Calculated properties

r2SCAN + transition-state theory with a kT/h prefactor gives oxygen vacancy near the a-Al2O3/a-SiO2 interface (1.2 Å into the amorphous Al2O3 from interface 1, total charge +1, reaction: H in the O vacancy → the vacancy + H on a nearby anion) (remark: one path at one site in one model; an end point may not be fully relaxed; may include a change elsewhere in the stack; not checked against measurements) a log10 of the zero-point-corrected forward rate per second (at 125 °C) of -17.4, a log10 of the zero-point-corrected forward rate per second (at 400 °C) of -4.8, a log10 of the zero-point-corrected reverse rate per second (at 125 °C) of 5.0 and a log10 of the zero-point-corrected reverse rate per second (at 400 °C) of 8.5.

r2SCAN + transition-state theory with a kT/h prefactor gives an O vacancy near the interface of nitrided SiO2 on Si(001) (1.1 Å into the Si from interface 1, total charge 0, reaction: Si-Si + H2 → Si-H + H-Si) (remark: one path at one site in one model; not checked against measurements) a log10 of the zero-point-corrected forward rate per second (at 125 °C) of -8.8, a log10 of the zero-point-corrected forward rate per second (at 400 °C) of 0.3, a log10 of the zero-point-corrected reverse rate per second (at 125 °C) of -5.9 and a log10 of the zero-point-corrected reverse rate per second (at 400 °C) of 2.0.

r2SCAN + transition-state theory with a kT/h prefactor predicts that a silicon dangling bond backed by two Si and one Ge near the interface of SiO2 on Si0.75Ge0.25(110) biaxially strained to Si (0.8 Å into the Si0.75Ge0.25 from interface 2, total charge 0, reaction: Si• + H2 → Si-H + H) (remark: one path at one site in one model; the released atom ends up bonded, not free; the same calculation in HSE06 missed its lab check) has a log10 of the zero-point-corrected forward rate per second (at 125 °C) of 2.0, a log10 of the zero-point-corrected forward rate per second (at 400 °C) of 6.7, a log10 of the zero-point-corrected reverse rate per second (at 125 °C) of 10.8 and a log10 of the zero-point-corrected reverse rate per second (at 400 °C) of 11.9.

r2SCAN+rVV10 + transition-state theory with a kT/h prefactor gives a regular Si-O bond near the interface of orthorhombic Hf0.5Zr0.5O2(100) on amorphous SiO2 (0.6 Å into the amorphous SiO2 from interface 1, total charge 0, reaction: among the atoms of Si-O + HF, a step that breaks Hf-O, Hf-O, Si-O, Si-F and O-H and forms Hf-O, Hf-O, Si-F, Si-O and O-H) (remark: one path at one site in one model; a more direct path may be much lower; may include a change elsewhere in the stack; more than one step, with one saddle converged; not checked against measurements) a log10 of the zero-point-corrected forward rate per second (at 125 °C) of -13.6 and a log10 of the zero-point-corrected forward rate per second (at 400 °C) of -2.5.

HISS + transition-state theory with a kT/h prefactor predicts that a dangling-bond center P2O≡In• near the interface between Al2O3 and an In-terminated InP(001) substrate (0.5 Å into the InP from interface 1, the upper cation-terminated (001) face of InP against Al2O3, total charge +1, reaction: In-H + H in a bond of the channel → bare In + H2) (remark: one path at one site in one model; the bonds that change differ from those named; an end point may not be fully relaxed; not checked against measurements) has a log10 of the zero-point-corrected forward rate per second (at 125 °C) of -6.0, a log10 of the zero-point-corrected forward rate per second (at 400 °C) of 2.0, a log10 of the zero-point-corrected reverse rate per second (at 125 °C) of -2.8 and a log10 of the zero-point-corrected reverse rate per second (at 400 °C) of 3.9.

RPBE + transition-state theory with a kT/h prefactor predicts that a regular In-O bond near the interface of amorphous Al2O3 on amorphous In3GaZn2O8 (1.7 Å into the amorphous In3GaZn2O8 from interface 1, total charge 0, reaction: among the atoms of In-O + HF, a step that breaks In-O, Zn-O, O-Al and O-H and forms Ga-F, In-O, In-O and O-H) (remark: one path at one site in one model; a more direct path may be much lower; not checked against measurements) has a log10 of the zero-point-corrected forward rate per second (at 125 °C) of 0.9, a log10 of the zero-point-corrected forward rate per second (at 400 °C) of 6.1, a log10 of the zero-point-corrected reverse rate per second (at 125 °C) of -7.2 and a log10 of the zero-point-corrected reverse rate per second (at 400 °C) of 1.2.

LC-ωPBE + transition-state theory with a kT/h prefactor predicts that a Si dangling bond back-bonded to three Si atoms near the Si2N2O/Si(001) interface (1.0 Å into the Si from interface 2, total charge 0, reaction: Si• + H2 → Si-H + H) (remark: one path at one site in one model; the released atom ends up bonded, not free; an end point may not be fully relaxed; the same calculation in HSE06 missed its lab check) has a log10 of the zero-point-corrected forward rate per second (at 125 °C) of 4.4 and a log10 of the zero-point-corrected forward rate per second (at 400 °C) of 8.1.

r2SCAN + transition-state theory with a kT/h prefactor gives a Ge dangling bond back-bonded to three Ge atoms near the SiO2/Ge(001) interface (0.7 Å into the Ge from interface 1, total charge +1, reaction: Ge-H + H on an anion → bare Ge + H2) (remark: one path at one site in one model; the reactants have a lower arrangement; not checked against measurements) a log10 of the zero-point-corrected forward rate per second (at 125 °C) of 8.3 and a log10 of the zero-point-corrected forward rate per second (at 400 °C) of 10.4.

LC-ωPBE + transition-state theory with a kT/h prefactor gives a Si3≡C• dangling bond near the SiO2/4H-SiC polar-face interfaces, model 3 (0.7 Å into the 4H-SiC from interface 2, the C face, (000-1), of 4H-SiC against SiO2, total charge 0, reaction: C• + H2 → C-H + H) (remark: one path at one site in one model; the same calculation in HSE06 missed its lab check) a log10 of the zero-point-corrected forward rate per second (at 125 °C) of 9.6, a log10 of the zero-point-corrected forward rate per second (at 400 °C) of 11.2, a log10 of the zero-point-corrected reverse rate per second (at 125 °C) of 8.9 and a log10 of the zero-point-corrected reverse rate per second (at 400 °C) of 10.7.

r2SCAN + transition-state theory with a kT/h prefactor predicts that an O vacancy near the a-Al2O3/c-In2O3(001) (bixbyite) interface (2.5 Å into the bixbyite In2O3 from interface 2, total charge +1, reaction: H in the O vacancy → the vacancy + H on a nearby anion) (remark: one path at one site in one model; not checked against measurements) has a log10 of the zero-point-corrected forward rate per second (at 125 °C) of -8.5 and a log10 of the zero-point-corrected forward rate per second (at 400 °C) of 0.5.

HSE06 + transition-state theory with a kT/h prefactor predicts that V_O near an interface of HfO2/SiO2/Si(110) (0.5 Å into the amorphous SiO2 from interface 1, the upper (110) face of Si against SiO2, total charge 0, reaction: Si-Si + H2 → Si-H + H-Si) (remark: one path at one site in one model; not checked against measurements) has a log10 of the zero-point-corrected forward rate per second (at 125 °C) of -2.4, a log10 of the zero-point-corrected forward rate per second (at 400 °C) of 4.1, a log10 of the zero-point-corrected reverse rate per second (at 125 °C) of -10.7 and a log10 of the zero-point-corrected reverse rate per second (at 400 °C) of -0.8.

r2SCAN + transition-state theory with a kT/h prefactor predicts that a regular Ga-O bond near the interface of amorphous HfO2 on amorphous InGa3Zn2O8 (2.2 Å into the amorphous InGa3Zn2O8 from interface 1, total charge 0, reaction: Ga-O + NH3 → Ga-NH2 + H-O) (remark: one path at one site in one model; more than one step, with one saddle converged; not checked against measurements) has a log10 of the zero-point-corrected forward rate per second (at 125 °C) of -0.1 and a log10 of the zero-point-corrected forward rate per second (at 400 °C) of 5.5.